Simulation summary

Q: What does r2SCAN meta-GGA give for neutral tantalum on the gallium site in CuGaTa4 in I422, no. 97 (24-atom host supercell)?
A: The average displacement of first-nearest-neighbor atoms away from the defect site is 0.058 Å and the largest host-atom relaxation distance is 0.071 Å.